Calculated properties

[r²SCAN] ZrRhGa (Pnma): volume = 17.0 A^3/atom
[GGA-PBEsol] KZnN3O6 (R3): C33 = 61.97 GPa, C44 = 19.68 GPa, ν_VRH = 0.281, v_L (polycrystal) = 4.408 km/s, S-wave velocity of the polycrystalline material = 2.433 km/s, θ_D from the mean sound velocity = 352.0 K
[optB88-vdW] HfPd2In (#123), +1.6% equibiaxial strain in (001) (remark: without LO-TO splitting): highest Γ-point phonon frequency = 156 cm⁻¹
[TM] B11 TiAu (#129), -1.5% equibiaxial strain in (110): mean density of states in a window of roughly ±0.2 eV centred on E_F = 0.507 states/eV per atom, mean magnitude of the group velocity on the Fermi surface = 4.034 10⁵ m/s, strain energy per atom = 9.222 meV atom⁻¹, average of the two in-plane principal stresses (tension taken as positive) = -5.657 GPa